Within HSE, the (110) ordered Hf<sub>0.5</sub>Zr<sub>1.5</sub>Au surface (No. 99) (9.2 Å film) is found to have a N(E) within ~0.2 eV of E<sub>F</sub> of 1.005 states/eV per atom.

ZrHf<sub>7</sub>C<sub>2</sub>N<sub>2</sub> (No. 5) was studied in MACE-MPA-0 (machine-learned potential), where its G<sub>VRH</sub> equals 87.21 GPa, its Young's modulus E in the Hill approximation equals 222.5 GPa, its maximum phonon frequency at Γ (simulation cell) equals 545.6 cm^-1, its energy relative to the composition-weighted average of Zr<sub>4</sub>CN and Hf<sub>4</sub>CN in their I-4m2 forms equals -4.164 meV atom⁻¹, its Poisson's ratio (Voigt–Reuss–Hill average) equals 0.276 and its longitudinal wave velocity of the polycrystalline aggregate equals 4.835 km/s.

Al<sub>3</sub>Cu<sub>3</sub>SiSe<sub>8</sub> (No. 81) was studied in GGA-PBEsol, where its formation energy per atom equals -0.56 eV per atom.

The (010) surface of Pb4AsI5 (C2/m) (8.9 Å film) was studied in GGA-PBEsol, where its electron affinity (EA) equals 3.86 eV.

Indium replacing tin in SnCaF<sub>6</sub> (No. 225) (1 in 4) was studied in DFT-LDA (remark: doubtful: it includes the strain energy of another functional's geometry), where its substitution energy E<sub>sub</sub> equals 4.35 eV.

the (100) TaZr<sub>2</sub>Si<sub>2</sub> surface (No. 127) (17.1 Å film) was studied in r²SCAN, where its vacuum work function equals 3.70 eV.

Within GGA-PBEsol, Ni<sub>4</sub>La<sub>2</sub>P<sub>3</sub> (No. 119) is found to have a C<sub>33</sub> of 244.6 GPa, a C<sub>44</sub> of 67.36 GPa, a Poisson's ratio (Voigt–Reuss–Hill average) of 0.292, a longitudinal wave velocity of the polycrystalline aggregate of 5.770 km/s, a shear sound speed (polycrystalline) of 3.127 km/s and an elastic Debye temperature θ<sub>D</sub> of 413.3 K.

Al2MoW4 (R-3m) was studied in PET-OMat-S (machine-learned potential), where its elastic Debye temperature θ<sub>D</sub> equals 323.2 K.

Within HSE, bromine replacing sulfur (next to 3 Sn) in Sn<sub>3</sub>HfS<sub>6</sub>Se<sub>2</sub> (No. 12) (1 in 12) is found to have a calculated widest band gap in the vicinity of the Fermi level of 0.848 eV and a calculated HOMO-LUMO gap of 0.000 eV.

Nickel replacing copper in Sn<sub>3</sub>CuAu<sub>4</sub> (No. 187) (1 in 4) was studied in HSE, where its N(E) within ~0.4 eV of E<sub>F</sub> equals 0.368 states/eV per atom.

the (10-10) Ag<sub>5</sub>Pt surface (No. 189) (12.8 Å film) was studied in PET-OMAD-S (machine-learned potential), where its surface energy per unit area equals 1.20 J/m2.

Co<sub>5</sub>Rh<sub>4</sub> (No. 139) was studied in r²SCAN, where its formation energy per atom equals 0.03 eV per atom.

The (110) surface of MgZn3O4 (Cmcm) (11.0 Å film) was studied in r²SCAN, where its electron affinity (EA) equals 3.55 eV.

Within r²SCAN, the (100) surface of CeRh2B2C (I4/mmm) (3.8 Å film) is found to have a surface energy per unit area of 2.06 J/m2.

Within GAM, neutral antisite copper on the titanium sublattice (next to 5 Al, 7 Cu and 4 Ti) in AlCuTi (No. 38) (36-atom cell, from the pure elements) (remark: doubtful: it includes the strain energy of another functional's geometry) is found to have a formation energy of 0.62 eV.

A neutral Cd-on-Te antisite (site 3 of 3) in Pb2Cd6Se5Te3 (P1) (32-atom cell, from the pure elements) was studied in HSE, where its formation energy equals 2.88 eV.

Within GGA-PBEsol, the (110) surface of RuPdAs (F-43m) (10.1 Å film) is found to have a surface energy per unit area of 1.62 J/m2.

Within GGA-PBEsol, the (001) surface of CoPd2 (I4/mmm) (16.6 Å film) is found to have a surface energy per unit area of 1.77 J/m2.

Niobium replacing tungsten (next to 8 V) in W<sub>4</sub>V<sub>5</sub> (No. 164) (1 in 16) was studied in r²SCAN, where its substitution energy E<sub>sub</sub> equals 0.36 eV.

the (110) CoIr<sub>4</sub> surface (No. 87) (4.2 Å film) was studied in GGA-PBEsol, where its calculated VBM–CBM gap equals 0.00 eV.

Within r²SCAN, OsTaSb (No. 216) is found to have an average volume per atom of 19.8 Å3/atom.

A neutral B-on-P antisite in B4P2AsSb (P-4m2) (32-atom cell, from the pure elements) was studied in vdW-DF2, where its formation energy equals 2.48 eV.

A neutral vacancy on the fluorine sublattice (4-fold site) in MnKRb<sub>2</sub>F<sub>6</sub> (No. 87) (30-atom cell) was studied in HISS (remark: doubtful), where its calculated widest band gap in the vicinity of the Fermi level equals 3.231 eV.

Within optPBE-vdW, CaMg2Au2 (P4/mmm) is found to have a N(E) within ~0.4 eV of E<sub>F</sub> of 0.463 states/eV per atom.

CaAsP (Pm) was studied in HISS, where its average volume per atom equals 21.8 Å3/atom.

Within r²SCAN, the (101) AgNi<sub>2</sub>La<sub>2</sub> surface (No. 127) (10.1 Å film) is found to have a surface energy per unit area of 1.08 J/m2.

Within r²SCAN, the (010) surface of RbCl2F (Cm) (9.2 Å film) is found to have a VBM depth below vacuum of 6.53 eV.

Co3CuAl2 (P4mm) was studied in HSE, where its largest atomic spin magnetic moment equals 1.963 μB.

Sc5Se4S (I4/m) was studied in HSE, where its calculated VBM–CBM gap equals 0.00 eV.

Nitrogen replacing carbon in PtMo<sub>2</sub>C (No. 164) (1 in 9) was studied in SOGGA, where its N(E) within ~0.4 eV of E<sub>F</sub> equals 0.704 states/eV per atom.

LiBaInCl6 (P312) was studied in PET-MAD-S 1.6 (machine-learned potential) (remark: without LO-TO splitting), where its maximum zone-center phonon frequency (no LO-TO splitting) equals 290 cm^-1.

Within optB88-vdW, a thin (11-20)-oriented layer of CuSr (about 8 Å thick, with Au for the outermost Cu) is found to have a vacuum work function of 3.20 eV.